DFT results

- silver at a Σ7 (321)[-111] symmetrical tilt grain boundary in face-centered cubic iridium, 1.21 solute atoms per nm²: RPBE (remark: the same calculation in r2SCAN missed its lab check) strongest-binding-site segregation energy, relative to the most stable site in bulk Ir (negative if bound) -0.40 eV
- P migration along the coincidence-lattice interface of Ir(111) with Si-terminated 3C-SiC(111), matched at 4:3 surface cells, rotated by 30°, SiC strained by 1.9% and 1.9%: DFT-r2SCAN (remark: this method missed its lab check; an idealized interface) E_segr vs the solute in its ground-state site in bulk Ir (<0 = bound) -1.48 eV
- In diffusion along the coincidence interface between Ir (111) and the O-terminated (0001) face of α-quartz SiO2, matched at 13:4 surface cells, rotated by 13.9°, SiO2 strained by -0.4% and -0.4%: DFT-r2SCAN (remark: this method missed its lab check; an idealized interface; metastable, as the host can rebuild around the defect) E_segr vs the solute in its ground-state site in bulk Ir (<0 = bound) -1.99 eV